{"compound": "(10-10)-oriented B8 aluminum monophosphide surface", "system": "d_slab = 15.5 Å", "method": "LDA", "remark": "doubtful: it includes the strain energy of another functional's geometry", "surface energy γ [J m⁻²]": 1.35}
{"compound": "(110)-oriented BaMgH4 surface", "space_group": "Cmcm", "system": "d_slab = 3.9 Å", "method": "HSE06+BSE", "E_b (lowest direct exciton) [eV]": 1.615, "lowest bright exciton energy [eV]": 2.646}
{"compound": "Cd3SSeTe", "space_group": "Cc", "method": "PBEsol", "mean atomic volume [Å^3/atom]": 28.7}
{"compound": "FeAl2", "space_group": "P4/mmm", "system": "point defect Ru_Fe, site fraction 1/8", "method": "PBEsol", "length of lattice vector a [Å]": 4.159, "c [Å]": 2.632, "average bond length at the dopant site (10 nearest neighbors) [Å]": 2.539, "change in average atomic volume [%]": 1.829}
{"compound": "ErCoSi2", "space_group": "Cmcm", "method": "PBEsol", "density of states within about 0.2 eV of the Fermi energy [states/eV per atom]": 1.926, "near-E_F spin polarization [%]": -72.67, "largest on-site spin moment [Bohr magnetons]": 2.567}
{"compound": "ZrNbTe4", "space_group": "C2/m", "method": "r2SCAN+D3(BJ)", "density of states within about 0.4 eV of the Fermi energy [states/eV per atom]": 0.531}
{"compound": "Y6NiIn2", "space_group": "P-62m", "method": "r²SCAN", "density of states within about 0.4 eV of the Fermi energy [states/eV per atom]": 1.223}
{"compound": "Co5InAl4", "space_group": "P4/mmm", "system": "(101) surface, 11.1 Å film", "method": "r²SCAN", "net magnetization [μ_B/atom]": 0.35}
{"compound": "barium pyroselenite", "space_group": "C2/c", "system": "two-dimensional structure, 2 layers thick", "method": "HSE06+D3", "electron affinity [eV]": 2.40}
{"compound": "Sc3InO2", "space_group": "Pmmn", "method": "optB86b-vdW", "density of states within about 0.4 eV of the Fermi energy [states/eV per atom]": 0.386}
{"compound": "YFe6Ga6", "space_group": "Immm", "system": "neutral point defect V_Ga (site 3 of 3), relative to the pure elements, supercell of 26 atoms", "method": "PET-OMat-S (machine-learned potential)", "E_form [eV]": 2.41}
{"compound": "RuPtNi2", "space_group": "I-4m2", "method": "PBEsol", "density of states within about 0.2 eV of the Fermi energy [states/eV per atom]": 1.329, "Fermi-surface average of v_F [10⁵ m/s]": 2.614, "Voigt–Reuss–Hill shear modulus [GPa]": 122.8, "Hill-averaged Young's modulus [GPa]": 321.3, "C11 [GPa]": 375.3, "C12 [GPa]": 235.6}
{"compound": "Cd3Se2S", "space_group": "F222", "method": "r²SCAN", "Voigt–Reuss–Hill shear modulus [GPa]": 15.72, "Hill-averaged Young's modulus [GPa]": 43.04, "polycrystalline Poisson's ratio ν (Hill average)": 0.369, "longitudinal acoustic velocity (polycrystalline average) [km/s]": 3.793, "transverse acoustic velocity v_T in polycrystalline form [km/s]": 1.728, "θ_D from elastic constants [K]": 191.6}
{"compound": "Ni3Ti-type TiPt3", "system": "point defect Sc_Pt (site 1 of 2), site fraction 1/24", "method": "OFR2", "density of states within about 0.4 eV of the Fermi energy [states/eV per atom]": 0.577}
{"compound": "Au4Ag3Cd2", "space_group": "C2/m", "method": "r2SCAN+rVV10", "remark": "doubtful", "density of states within about 0.4 eV of the Fermi energy [states/eV per atom]": 0.245}
{"compound": "Zr8Al2C3N3", "space_group": "P-3m1", "system": "neutral Al vacancy, 48-atom cell, from the pure elements", "method": "HSE06", "remark": "doubtful: it includes the strain energy of another functional's geometry", "E_form [eV]": 3.21}
{"compound": "AgAlSe2O8", "space_group": "C2/m", "system": "point defect Zn_Al, site fraction 1/4", "method": "r²SCAN", "length of lattice vector a [Å]": 8.163, "length of lattice vector b [Å]": 5.384, "c [Å]": 7.150, "average bond length at the dopant site (6 nearest neighbors) [Å]": 2.055, "change in average atomic volume [%]": 0.953}
{"compound": "(11-20)-oriented SrMgPd2 surface", "space_group": "R-3m", "system": "d_slab = 6.8 Å", "method": "vdW-DF-C09", "density of states within about 0.2 eV of the Fermi energy [states/eV per atom]": 0.496}
{"compound": "YAg8Al4", "space_group": "C2/m", "system": "point defect Zn_Al, site fraction 1/8", "method": "PBEsol", "length of lattice vector a [Å]": 10.57, "length of lattice vector b [Å]": 9.163, "c [Å]": 5.283, "average bond length at the dopant site (10 nearest neighbors) [Å]": 2.702, "change in average atomic volume [%]": -0.344}
{"compound": "(010)-oriented Y2CuAl3 surface", "space_group": "Cm", "system": "d_slab = 6.6 Å", "method": "HSE06", "density of states within about 0.2 eV of the Fermi energy [states/eV per atom]": 0.413}
{"compound": "Fe2ZnAl", "space_group": "P4/mmm", "method": "HSE06", "K_0 [GPa]": 113}
{"compound": "(100)-oriented LaZnAl surface", "space_group": "Imm2", "system": "d_slab = 9.2 Å", "method": "r2SCAN+D4", "density of states within about 0.2 eV of the Fermi energy [states/eV per atom]": 0.639}
{"compound": "(0001)-oriented BaMg3 surface", "space_group": "P63/mmc", "system": "d_slab = 8.1 Å", "method": "LDA", "calculated bandgap [eV]": 0.00}
{"compound": "ordered Hf0.5Zr0.5S1.25Se0.75", "space_group": "P3m1", "system": "neutral point defect S_i, relative to the pure elements, supercell of 36 atoms", "method": "rVV10", "E_form [eV]": 1.02}